At the r2SCAN level, the (100) surface of Mn3Si (Pmmn) (8.2 Å film) (remark: doubtful) shows a work function of 4.6 eV.

According to r2SCAN+D3(BJ)-ATM, the tetragonal V5Mo4 (110) surface (I4/mmm) (d_slab = 6.4 Å) has a work function of 4.8 eV.